Compound & Space group & Case & Functional & Remark & Result \\
\hline
hexagonal GaInO3 & - & rhenium at the gallium position (Re(Ga)), on 1 of 6 sublattice sites & r2SCAN & doubtful & M_tot per cell 3.938 Bohr magnetons \\
cubic Al6O12SSr4 & #217 & tin at the aluminum position (Sn(Al)), on 1 of 12 sublattice sites & r2SCAN & - & M_tot per cell 1 Bohr magnetons; largest single-site spin moment (m_max) 0.125 Bohr magnetons \\
MgCd2ZnTe4 & Pm & Sb substituting for Zn, 1 in 4 & PBEsol & doubtful & M_tot per cell 0.157 Bohr magnetons; largest single-site spin moment (m_max) 0.043 Bohr magnetons \\
rhombohedral O6SnSr4 & #167 & bismuth at the tin position (Bi(Sn)), on 1 of 4 sublattice sites & LDA & - & M_tot per cell 0.987 Bohr magnetons; largest single-site spin moment (m_max) 0.150 Bohr magnetons \\